Calculated properties

Calculations on Hg3As2BrCl (P1) with HSE06+D3 yield a mean nearest-neighbor distance d_NN(Br) of 2.538 Å.
With DFT (PBEsol), we obtain for ordered ZnSe0.25Te0.75 (R-3m) an average DOS within approximately ±0.2 eV of the Fermi level of 0.431 states/eV per atom.
Calculations on Si3C (P-4m2) (+1.6% biaxial strain in the (001) plane) with DFT (r2SCAN) yield an average DOS within approximately ±0.2 eV of the Fermi level of 0.063 states/eV per atom, a strain energy of 5.737 meV atom⁻¹ and an average in-plane stress (σ_xx + σ_yy)/2 (tensile > 0) of 3.864 GPa.
Calculations on β-Ga2O3 (C2/m) (+2% uniaxial strain along [010]) with GFN1-xTB (tight binding) yield a strain energy of 1.991 meV atom⁻¹ and a uniaxial stress (tension positive) of 2.845 GPa.
With DFT (r2SCAN), we obtain for CuPdSr2P2 (P-6m2) a calculated E_gap of 0.00 eV.
With DFT (r2SCAN), we obtain for CeC2 (I4/mmm) (remark: without LO-TO splitting) a top zone-centre optical mode of 1570 cm^-1.
Calculations on In2CuGa3O6 (C2/m) (+1.5% biaxial strain in the (001) plane) with MACE-MPA-0 (machine-learned potential) yield a strain energy of 4.924 meV atom⁻¹ and an average in-plane stress (σ_xx + σ_yy)/2 (tensile > 0) of 3.991 GPa.
With vdW-DF3-opt2, we obtain for OsSrLi2O6 (Fm-3m) a calculated smallest valence-to-conduction band gap at the same k-point of 0.876 eV.
Calculations on AlAuTe2 (I-42d) with B3LYP yield an average volume per atom of 31.6 Å3/atom.
With WC, we obtain for Ag2CsI3 (Immm) a calculated E_gap of 1.50 eV.
Calculations on ordered Hf0.5Ti0.5Ni3 (Cmmm) with hybrid DFT (HSE06) yield a formation energy from the elements of -0.36 eV/atom.
Calculations on YLa3B4S12 (Pm) with optB88-vdW (remark: doubtful: it includes the strain energy of another functional's geometry) yield a formation energy from the elements of -1.33 eV/atom.
With hybrid DFT (HSE06), we obtain for CrV7 (P-4m2) an average volume per atom of 13.0 Å3/atom.
Calculations on Zn2La4O (I4/mmm) with DFT (PBEsol) yield an average DOS within approximately ±0.2 eV of the Fermi level of 0.641 states/eV per atom, a G_Hill of 20.58 GPa, a VRH Young's modulus of 55.41 GPa, a C11 of 110.3 GPa, a C12 of 24.90 GPa and a C13 of 42.79 GPa.
With r2SCAN+SOC, we obtain for PdNa2ClBr3 (Amm2) a m_e* of 0.64 m_e.
Calculations on ordered Rb0.75Li0.25I2 (Cm) with PET-OMAD-S (machine-learned potential) yield a formation energy from the elements of -1.09 eV/atom.
With DFT (r2SCAN), we obtain for ZnMgHg4Se4Te2 (C222) a crystal density of 6.849 g/cm³, an avg. NN distance r_NN of 2.618 Å, a cell length a of 6.203 Å, a unit-cell edge length b of 18.43 Å, a c lattice constant of 6.206 Å and an average distance between Zn and its 4 nearest neighbours of 2.485 Å.
With optB86b-vdW, we obtain for SnCa2S3 (Immm) (remark: doubtful: the cell's symmetry or starting geometry may have kept it from a lower structure) a hole effective mass (harmonic mean over directions) of 0.309 m_e.
Calculations on Sc4AsSbBi2 (P2/m) with DFT (PBEsol) yield a lowest zone-center optical phonon frequency (negative if imaginary) of 61.15 cm^-1.
Calculations on MoLaO4 (C2/c) with DFT (r2SCAN) yield a net magnetic moment μ of 0.17 Bohr magnetons per atom.
Calculations on Cs2SrCl4 (I4/mmm) with hybrid DFT (HSE06) yield a calculated smallest valence-to-conduction band gap at the same k-point of 6.192 eV, a hole effective mass (harmonic mean over directions) of 3.304 m_e, a G_Hill of 7.44 GPa, a VRH Young's modulus of 19.36 GPa, a C11 of 37.47 GPa and a C12 of 3.92 GPa.
Calculations on AgHg2GaSe3S (Cm) with r2SCAN+rVV10 yield an average volume per atom of 25.7 Å3/atom.
Calculations on wurtzite MgSe with PBEsol on HSE06 bands with spin–orbit coupling yield a hole drift mobility μ_p (⊥ c, T = 300 K) of 11.89 cm²/Vs, a 300 K hole mobility along the crystallographic c axis of 29.38 cm²/Vs, a longitudinal hole mobility μ_h (along the stress, T = 300 K) of 11.89 cm²/Vs and an average hole mobility perpendicular to the stress at 300 K of 20.64 cm²/Vs.
Calculations on Co2FeAl (Fm-3m) (-2.4% uniaxial strain along [001]) with SevenNet-l3i5 (machine-learned potential) yield a strain energy of 0.860 meV atom⁻¹ and a uniaxial stress (tension positive) of -1.075 GPa.